Calculated properties

zinc-blende SiGe [F-43m], B on Si's site next to a vacancy of Si, an ordered alloy, charge 0, spin 1/2, about Cs symmetry, nucleus: Si with 4 Ge at 2.40 to 2.41 Å, 6.11 Å from the atom with the most spin, mean of 2 alike; hybrid DFT (HSE06) (remark: the isotropic part lacks core polarization); ²⁹Si principal hyperfine coupling constant (smallest in magnitude): -8.46 MHz; middle principal silicon-29 HFC value by magnitude: -8.90 MHz; largest-magnitude principal component of A(²⁹Si): -15.8 MHz
Si, N at an interstitial site, charge 0, spin 1/2, about Cs symmetry, nucleus: Si with 4 Si at 2.36 to 2.45 Å, 5.66 Å from the atom with the most spin; hybrid DFT (HSE06) (remark: the isotropic part lacks core polarization); ²⁹Si principal hyperfine coupling constant (smallest in magnitude): -83.3 MHz; middle principal silicon-29 HFC value by magnitude: -84.1 MHz; largest-magnitude principal component of A(²⁹Si): -103 MHz
α-quartz SiO2 [P3221], Sb on Si's site, charge 0, spin 1/2, about C1 symmetry, nucleus: Si with 4 O at 1.61 to 1.62 Å, 3.34 Å from the atom with the most spin; hybrid DFT (HSE06) (remark: the isotropic part lacks core polarization); ²⁹Si principal hyperfine coupling constant (smallest in magnitude): -12.9 MHz; middle principal silicon-29 HFC value by magnitude: -12.9 MHz; largest-magnitude principal component of A(²⁹Si): -15.9 MHz
zincblende SiC, C vacancy, 3C polytype, charge +1, spin 1/2, about Cs symmetry, nucleus: Si with 3 C at 1.86 to 1.90 Å, with the most spin; hybrid DFT (HSE06) (remark: the isotropic part lacks core polarization); ²⁹Si principal hyperfine coupling constant (smallest in magnitude): -107 MHz; middle principal silicon-29 HFC value by magnitude: -110 MHz; largest-magnitude principal component of A(²⁹Si): -163 MHz
beta-Si₃N₄, substitutional P impurity at the Si site, charge 0, spin 1/2, about C1 symmetry, nucleus: Si with 4 N at 1.73 Å, 4.9 Å from the atom with the most spin; hybrid DFT (HSE06) (remark: this charge is never the stable one; the isotropic part lacks core polarization); ²⁹Si principal hyperfine coupling constant (smallest in magnitude): -33.2 MHz; middle principal silicon-29 HFC value by magnitude: -33.4 MHz; largest-magnitude principal component of A(²⁹Si): -38.9 MHz
sinoite (Si₂N₂O), vacancy-H pair (V_O–Hᵢ), charge -2, spin 1/2, about C1 symmetry, nucleus: Si with 1 H at 1.56 Å, 3 N at 1.89 to 2.03 Å and 1 Si at 2.29 Å, with the most spin; hybrid DFT (HSE06) (remark: the isotropic part lacks core polarization); ²⁹Si principal hyperfine coupling constant (smallest in magnitude): -56.0 MHz; middle principal silicon-29 HFC value by magnitude: -58.4 MHz; largest-magnitude principal component of A(²⁹Si): -135 MHz
tetragonal HfSiO₄ [I4₁/amd], oxygen divacancy (V_O–V_O), charge +1, spin 1/2, about C2v symmetry, nucleus: Si with 2 O at 1.66 Å, with the most spin; hybrid DFT (HSE06) (remark: the isotropic part lacks core polarization); ²⁹Si principal hyperfine coupling constant (smallest in magnitude): -23.1 MHz; middle principal silicon-29 HFC value by magnitude: 88.8 MHz; largest-magnitude principal component of A(²⁹Si): 98.3 MHz